We ran vdW-DF on Ti3MoS4Se2Te2 (Cm) and found that its DOS within ~0.4 eV of EF is 0.581 states/eV per atom, its spin polarization around the Fermi energy is 1.05 % and its largest local spin magnetic moment μ_spin is 0.854 μ_B.
When the (100) Rb2CuAuCl6 surface (I4/mmm) (3.5 Å slab) is calculated with r²SCAN, the VBM depth below vacuum is 5.5 eV.
When Mg2Rh5NiB2 (P4/mbm) is calculated with HISS, the DOS within ~0.4 eV of EF is 0.236 states/eV per atom, the spin polarization around the Fermi energy is -4.49 % and the largest local spin magnetic moment μ_spin is 1.423 μ_B.
When a (10-10) surface slab of MgNi2In (film thickness ~11 Å, plane indexed on the ordered lattice) is calculated with BEEF-vdW, the DOS within ~0.2 eV of EF is 0.686 states/eV per atom.
When a neutral Hf vacancy (site 2 of 4) in Hf4SSe6Te (P3m1) (36-atom cell, from the pure elements) is calculated with optB88-vdW (remark: doubtful: it includes the strain energy of another functional's geometry), the formation enthalpy is 7.4 eV.
When V(Zn)^{0} in CaAg8Zn4 (C2/m) (periodic cell with 26 atoms) is calculated with PBEsol, the DOS within ~0.4 eV of EF is 0.328 states/eV per atom.
When Hf(Au) in L12 AuCu3 (Pm-3m) (1 in every 8 substituted) is calculated with PBEsol, the energy of substitution is 0.1 eV.
When Ge2TeS2 (Cc) is calculated with DD-RSH-CAM, the theoretical largest eigenvalue gap in the neighborhood of the Fermi level is 2.576 eV and the theoretical energy gap between occupied and unoccupied states is 2.576 eV.
When the (100) Ti2NbAl5 surface (I4/mmm) (5.9 Å slab) is calculated with r²SCAN, the surface energy σ is 1.9 J/m^2.
When the (110) CoPt5Cu4 surface (P4/mmm) (7.7 Å slab) is calculated with HSE06 (remark: doubtful: it includes the strain energy of another functional's geometry), the surface energy σ is 1.8 J/m^2.
When a two-dimensional crystal of MoTe2 is calculated with HSE12, the conduction band minimum below the vacuum level is 3.5 eV.
When Sr2Bi2O5 (P21/c) is calculated with r²SCAN, the theoretical largest eigenvalue gap in the neighborhood of the Fermi level is 2.520 eV and the theoretical energy gap between occupied and unoccupied states is 2.520 eV.
When a (11-20) surface slab of Co2Ni7 (≈8-Å-thick layer, film plane {211} in the underlying cubic frame, outermost Ni exchanged for Al) is calculated with r²SCAN, the magnetic moment is 0.8 μ_B/atom.
When LuTaO4 (C2/m) is calculated with PBEsol, the incompressibility is 164 GPa.
When the (10-10) ScNiSn surface (P-62m) (6.2 Å slab) is calculated with PBEsol, the work function is 3.8 eV.
When In substituting for Si in LaCu2GeSi (I4mm) (1 in 5) is calculated with MACE-MPA-0 (machine-learned potential), the energy of substitution is 1.0 eV.
When Ni2AuSn4 (R-3m) is calculated with HSEsol, the theoretical electronic band gap is 0.0 eV.
We ran PBE0 on S(O) in Rb2OsO2F4 (C2/m) (1 in every 8 substituted) and found that its theoretical largest eigenvalue gap in the neighborhood of the Fermi level is 3.245 eV and its theoretical energy gap between occupied and unoccupied states is 3.245 eV.
We ran r²SCAN on Ti3In2 (R-3m) and found that its DOS within ~0.2 eV of EF is 0.687 states/eV per atom, its spin polarization around the Fermi energy is -31.11 % and its largest local spin magnetic moment μ_spin is 0.872 μ_B.
When the (110) Cu2HgGeS2Te2 surface (Fmm2) (14.5 Å slab) is calculated with PBEsol (remark: doubtful: the cells may differ in a second way, such as a distortion that only some of them made, so their differences needn't come from the stated change), the conduction band minimum below the vacuum level is 5.0 eV.
We ran LDA on Mg(i)^{0} in MgGe2I6 (P-1) (36-atom supercell, elemental reference states) (remark: doubtful: it includes the strain energy of another functional's geometry) and found that its formation enthalpy is 0.1 eV.
When TaSn2 (P6222) is calculated with LDA, the DOS within ~0.2 eV of EF is 0.509 states/eV per atom.
When Mn substituting for Ti in TiGaAl (I41/amd) (1 in 8) is calculated with LDA, the DOS within ~0.4 eV of EF is 0.478 states/eV per atom, the spin polarization around the Fermi energy is 1.01 %, the M_tot per cell is 2.924 μ_B and the largest local spin magnetic moment μ_spin is 2.746 μ_B.
When Al(Cd) in Cd2HgZnSe4 (Amm2) (1 in every 8 substituted) is calculated with HSE06, the theoretical largest eigenvalue gap in the neighborhood of the Fermi level is 0.986 eV and the theoretical energy gap between occupied and unoccupied states is 0.000 eV.
We ran PBEsol on Vac(O)^{0} (3-fold site) in BaVS2O8 (R-3) (36-atom supercell, elemental reference states) and found that its formation enthalpy is 2.9 eV.
When V(Ti)^{0} in K2TiWN4 (I-4) (periodic cell with 40 atoms) is calculated with r²SCAN, the average outward displacement of the defect's nearest neighbors is 0.207 Å and the max. displacement of host atoms is 0.519 Å.
We ran vdW-DF-cx on Sn substituting for Bi in KBiO2 (C2/c) (1 in 8) and found that its theoretical energy gap between occupied and unoccupied states is 0.464 eV.
We ran r2SCAN+D3(BJ) on In substituting for Zr in Zr3SnO8 (P-43m) (1 in 12) and found that its theoretical largest eigenvalue gap in the neighborhood of the Fermi level is 4.037 eV and its theoretical energy gap between occupied and unoccupied states is 0.000 eV.
When V(Pd)^{0} (next to 6 Nb and 6 Pd) in Nb4Pd5 (I4/mmm) (periodic cell with 27 atoms) is calculated with PBEsol, the DOS within ~0.4 eV of EF is 0.840 states/eV per atom.
We ran r²SCAN on MnPdCo5Ni (Amm2) and found that its average bond length from Co to its 12 closest atoms is 2.551 Å.
We ran HISS on the (110) ScAu2Zn surface (Fm-3m) (6.9 Å slab) (remark: doubtful) and found that its work function is 4.0 eV.
We ran LDA (VWN) on the (010) TaWMo2 surface (Immm) (9.0 Å slab) (remark: doubtful: it includes the strain energy of another functional's geometry) and found that its surface energy σ is 3.3 J/m^2.